With r²SCAN+rVV10, we obtain for Ca and Zr co-doped wurtzite AlN (8.33% and 8.33% of cation sites, respectively) ((0001) film, 0% epitaxial strain, one Al₄₀Ca₄Zr₄N₄₈ SQS supercell) (remark: this method missed its lab check) an ion-clamped dielectric constant perpendicular to c of 4.68 and an extraordinary component of the high-frequency dielectric tensor, E ∥ c of 4.90.
Calculations on Gd-substituted wurtzite Al₀.₈₃Sc₀.₁₇N (16.7% cation-site substitution) (fully relaxed, single Al₃₂Sc₈Gd₈N₄₈ SQS) with r²SCAN+rVV10 (remark: this method missed its lab check) yield an ion-clamped dielectric constant perpendicular to c of 5.22 and an extraordinary component of the high-frequency dielectric tensor, E ∥ c of 5.34.
With DFT (r2SCAN), we obtain for wurtzite-type ZnO ((0001) film, equibiaxial strain 0% (tensile positive)) (remark: the same calculation in r2SCAN+rVV10 missed its lab check) an ion-clamped dielectric constant perpendicular to c of 4.34 and an extraordinary component of the high-frequency dielectric tensor, E ∥ c of 4.40.
With r²SCAN+rVV10, we obtain for Li and Si co-doped wurtzite AlN (4.17% and 8.33% of cation sites, respectively) (fully relaxed, single Al₄₂Si₄Li₂N₄₈ SQS) (remark: this method missed its lab check) an ion-clamped dielectric constant perpendicular to c of 4.21 and an extraordinary component of the high-frequency dielectric tensor, E ∥ c of 4.40.
With DFT (r2SCAN), we obtain for B-substituted wurtzite Al₀.₆₇Sc₀.₃₃N (16.7% cation-site substitution) ((0001) film, -2% epitaxial strain, one Al₂₄Sc₁₆B₈N₄₈ SQS supercell) (remark: the same calculation in r2SCAN+rVV10 missed its lab check) an ion-clamped dielectric constant perpendicular to c of 5.28 and an extraordinary component of the high-frequency dielectric tensor, E ∥ c of 5.34.
Calculations on Zn and Ti co-doped wurtzite AlN (16.7% and 16.7% of cation sites, respectively) ((0001) film, 0% epitaxial strain, one Al₃₂Zn₈Ti₈N₄₈ SQS supercell) with DFT-PBEsol (remark: the same calculation in r2SCAN+rVV10 missed its lab check) yield an ion-clamped dielectric constant perpendicular to c of 5.79 and an extraordinary component of the high-frequency dielectric tensor, E ∥ c of 6.18.
Calculations on wurtzite Al0.75Sc0.25N with La on 8.33% of the cation sites ((0001) film at +2% biaxial strain, one quasi-random Al32Sc12La4N48 cell) with DFT (LDA) (remark: the same calculation in r2SCAN+rVV10 missed its lab check) yield an ion-clamped dielectric constant perpendicular to c of 5.77 and an extraordinary component of the high-frequency dielectric tensor, E ∥ c of 5.97.
Calculations on Mg and Ta co-doped wurtzite AlN (8.33% and 4.17% of cation sites, respectively) (fully relaxed, single Al₄₂Mg₄Ta₂N₄₈ SQS) with DFT (r2SCAN) (remark: the same calculation in r2SCAN+rVV10 missed its lab check) yield an ion-clamped dielectric constant perpendicular to c of 4.36 and an extraordinary component of the high-frequency dielectric tensor, E ∥ c of 4.58.
Calculations on Mg and Ge co-doped wurtzite AlN (16.7% and 16.7% of cation sites, respectively) (fully relaxed, single Al₃₂Mg₈Ge₈N₄₈ SQS) with DFT (LDA) (remark: the same calculation in r2SCAN+rVV10 missed its lab check) yield an ion-clamped dielectric constant perpendicular to c of 4.72 and an extraordinary component of the high-frequency dielectric tensor, E ∥ c of 4.94.
Calculations on wurtzite AlN with Lu on 33.3% of the cation sites ((0001) film at -3% biaxial strain, one quasi-random Al32Lu16N48 cell) with DFT (LDA) (remark: the same calculation in r2SCAN+rVV10 missed its lab check) yield an ion-clamped dielectric constant perpendicular to c of 5.49 and an extraordinary component of the high-frequency dielectric tensor, E ∥ c of 5.61.
Calculations on wurtzite AlN doped with Y (8.33% of all cation sites), with the dopants restricted to alternating c-planes (relaxed lattice, Al₄₄Y₄N₄₈ simulation cell) with hybrid DFT (HSE06) (remark: the same calculation in r2SCAN+rVV10 missed its lab check) yield an ion-clamped dielectric constant perpendicular to c of 4.37 and an extraordinary component of the high-frequency dielectric tensor, E ∥ c of 4.48.
Calculations on Sc-substituted wurtzite AlN (8.33% cation-site substitution) (fully relaxed, single Al₄₄Sc₄N₄₈ SQS) with r²SCAN+rVV10 (remark: this method missed its lab check) yield an ion-clamped dielectric constant perpendicular to c of 4.39 and an extraordinary component of the high-frequency dielectric tensor, E ∥ c of 4.60.
Calculations on Ca and Si co-doped wurtzite Al₀.₆₇Sc₀.₃₃N (4.17% and 4.17% of cation sites, respectively) (fully relaxed, single Al₂₈Sc₁₆Si₂Ca₂N₄₈ SQS) with DFT (r2SCAN) (remark: the same calculation in r2SCAN+rVV10 missed its lab check) yield an ion-clamped dielectric constant perpendicular to c of 5.00 and an extraordinary component of the high-frequency dielectric tensor, E ∥ c of 5.21.
With r²SCAN+rVV10, we obtain for Ga-substituted wurtzite Al₀.₇₅Sc₀.₂₅N (16.7% cation-site substitution) ((0001) film, -1% epitaxial strain, one Al₂₈Sc₁₂Ga₈N₄₈ SQS supercell) (remark: this method missed its lab check) an ion-clamped dielectric constant perpendicular to c of 4.95 and an extraordinary component of the high-frequency dielectric tensor, E ∥ c of 5.16.
Calculations on wurtzite ZnO doped with Al (8.33% of cation sites), charge-compensated by cation vacancies (4.17% of cation sites) (fully relaxed, single Zn₄₂Al₄O₄₈ SQS) with DFT (r2SCAN) (remark: the same calculation in r2SCAN+rVV10 missed its lab check) yield an ion-clamped dielectric constant perpendicular to c of 4.00 and an extraordinary component of the high-frequency dielectric tensor, E ∥ c of 4.07.
With DFT (LDA), we obtain for In-substituted wurtzite GaN (8.33% cation-site substitution) ((0001) film, -2% epitaxial strain, one Ga₄₄In₄N₄₈ SQS supercell) (remark: the same calculation in r2SCAN+rVV10 missed its lab check) an ion-clamped dielectric constant perpendicular to c of 5.67 and an extraordinary component of the high-frequency dielectric tensor, E ∥ c of 6.03.
With DFT (LDA), we obtain for wurtzite AlN with Sc on 16.7% of the cation sites ((0001) film at 0% biaxial strain, one quasi-random Al40Sc8N48 cell) (remark: the same calculation in r2SCAN+rVV10 missed its lab check) an ion-clamped dielectric constant perpendicular to c of 4.91 and an extraordinary component of the high-frequency dielectric tensor, E ∥ c of 5.17.
Calculations on wurtzite Al0.75Sc0.25N with Zn on 2.08% of the cation sites and Hf on 2.08% of the cation sites (stress-free, one quasi-random Al34Sc12HfZnN48 cell) with DFT (r2SCAN) (remark: the same calculation in r2SCAN+rVV10 missed its lab check) yield an ion-clamped dielectric constant perpendicular to c of 4.87 and an extraordinary component of the high-frequency dielectric tensor, E ∥ c of 5.08.
Calculations on Sc-substituted wurtzite GaN (50% cation-site substitution) (fully relaxed, single Ga₂₄Sc₂₄N₄₈ SQS) with r²SCAN+rVV10 (remark: this method missed its lab check) yield an ion-clamped dielectric constant perpendicular to c of 5.89 and an extraordinary component of the high-frequency dielectric tensor, E ∥ c of 6.13.
With DFT (LDA), we obtain for Mg and Zr co-doped wurtzite AlN (8.33% and 8.33% of cation sites, respectively) ((0001) film, -1% epitaxial strain, one Al₄₀Mg₄Zr₄N₄₈ SQS supercell) (remark: the same calculation in r2SCAN+rVV10 missed its lab check) an ion-clamped dielectric constant perpendicular to c of 4.89 and an extraordinary component of the high-frequency dielectric tensor, E ∥ c of 5.18.
With hybrid DFT (HSE06), we obtain for wurtzite GaN with Zn on 4.17% of the cation sites and Hf on 4.17% of the cation sites (stress-free, one quasi-random Ga44Zn2Hf2N48 cell) (remark: the same calculation in r2SCAN+rVV10 missed its lab check) an ion-clamped dielectric constant perpendicular to c of 5.18 and an extraordinary component of the high-frequency dielectric tensor, E ∥ c of 5.34.
With r²SCAN+rVV10, we obtain for Ca and Si co-doped wurtzite Al₀.₆₇Sc₀.₃₃N (2.08% and 2.08% of cation sites, respectively) (fully relaxed, single Al₃₀Sc₁₆SiCaN₄₈ SQS) (remark: this method missed its lab check) an ion-clamped dielectric constant perpendicular to c of 4.99 and an extraordinary component of the high-frequency dielectric tensor, E ∥ c of 5.23.
With DFT-PBEsol, we obtain for Lu-substituted wurtzite GaN (8.33% cation-site substitution) ((0001) film, -1% epitaxial strain, one Ga₄₄Lu₄N₄₈ SQS supercell) (remark: the same calculation in r2SCAN+rVV10 missed its lab check) an ion-clamped dielectric constant perpendicular to c of 5.93 and an extraordinary component of the high-frequency dielectric tensor, E ∥ c of 6.18.
With DFT (r2SCAN), we obtain for La-substituted wurtzite Ga₀.₇₅Sc₀.₂₅N (2.08% cation-site substitution) (fully relaxed, single Ga₃₅Sc₁₂LaN₄₈ SQS) (remark: the same calculation in r2SCAN+rVV10 missed its lab check) an ion-clamped dielectric constant perpendicular to c of 5.77 and an extraordinary component of the high-frequency dielectric tensor, E ∥ c of 5.90.
With r²SCAN+rVV10, we obtain for Mg-substituted wurtzite ZnO (16.7% cation-site substitution) ((0001) film, +1% epitaxial strain, one Zn₄₀Mg₈O₄₈ SQS supercell) (remark: this method missed its lab check) an ion-clamped dielectric constant perpendicular to c of 3.99 and an extraordinary component of the high-frequency dielectric tensor, E ∥ c of 4.03.
Calculations on wurtzite ZnO with Cd on 25% of the cation sites ((0001) film at +1% biaxial strain, one quasi-random Zn36Cd12O48 cell) with DFT (r2SCAN) (remark: the same calculation in r2SCAN+rVV10 missed its lab check) yield an ion-clamped dielectric constant perpendicular to c of 4.96 and an extraordinary component of the high-frequency dielectric tensor, E ∥ c of 4.92.
Calculations on Zn and Hf co-doped wurtzite AlN (16.7% and 16.7% of cation sites, respectively) ((0001) film, +1% epitaxial strain, one Al₃₂Zn₈Hf₈N₄₈ SQS supercell) with DFT (LDA) (remark: the same calculation in r2SCAN+rVV10 missed its lab check) yield an ion-clamped dielectric constant perpendicular to c of 5.48 and an extraordinary component of the high-frequency dielectric tensor, E ∥ c of 5.75.
Calculations on wurtzite Al0.67Sc0.33N with Zn on 8.33% of the cation sites and Ti on 8.33% of the cation sites (stress-free, one quasi-random Al24Sc16Ti4Zn4N48 cell) with DFT (LDA) (remark: the same calculation in r2SCAN+rVV10 missed its lab check) yield an ion-clamped dielectric constant perpendicular to c of 6.01 and an extraordinary component of the high-frequency dielectric tensor, E ∥ c of 6.51.
With hybrid DFT (HSE06), we obtain for wurtzite AlN with Sc on 45.8% of the cation sites (stress-free, one quasi-random Al26Sc22N48 cell) (remark: the same calculation in r2SCAN+rVV10 missed its lab check) an ion-clamped dielectric constant perpendicular to c of 4.95 and an extraordinary component of the high-frequency dielectric tensor, E ∥ c of 5.22.
With r²SCAN+rVV10, we obtain for Zn and Hf co-doped wurtzite Al₀.₆₇Sc₀.₃₃N (4.17% and 4.17% of cation sites, respectively) (fully relaxed, single Al₂₈Sc₁₆Hf₂Zn₂N₄₈ SQS) (remark: this method missed its lab check) an ion-clamped dielectric constant perpendicular to c of 5.16 and an extraordinary component of the high-frequency dielectric tensor, E ∥ c of 5.45.
Calculations on Gd-substituted wurtzite AlN (33.3% cation-site substitution) ((0001) film, -3% epitaxial strain, one Al₃₂Gd₁₆N₄₈ SQS supercell) with DFT (r2SCAN) (remark: the same calculation in r2SCAN+rVV10 missed its lab check) yield an ion-clamped dielectric constant perpendicular to c of 5.45 and an extraordinary component of the high-frequency dielectric tensor, E ∥ c of 5.49.
Calculations on La-substituted wurtzite Al₀.₆₇Sc₀.₃₃N (8.33% cation-site substitution) ((0001) film, +2% epitaxial strain, one Al₂₈Sc₁₆La₄N₄₈ SQS supercell) with DFT (LDA) (remark: the same calculation in r2SCAN+rVV10 missed its lab check) yield an ion-clamped dielectric constant perpendicular to c of 5.98 and an extraordinary component of the high-frequency dielectric tensor, E ∥ c of 6.20.